Calculated properties

BAl3As2P2 (Pm) / SevenNet-0 (machine-learned potential) (remark: without LO-TO splitting) / highest phonon wavenumber at q = 0 (without LO–TO splitting): 607 cm^-1
TiMnCo2 (P4/mmm, No. 123) / MACE-MPA-0 (machine-learned potential) (remark: without LO-TO splitting) / highest phonon wavenumber at q = 0 (without LO–TO splitting): 267 cm^-1
Ti2Fe2Rh2InAl (P-4m2) / PET-OMat-S (machine-learned potential) (remark: without LO-TO splitting) / highest phonon wavenumber at q = 0 (without LO–TO splitting): 355 cm^-1
Cd4ZnSeTe4 (I-4m2) / DFT (PBEsol) (remark: without LO-TO splitting) / highest phonon wavenumber at q = 0 (without LO–TO splitting): 184 cm^-1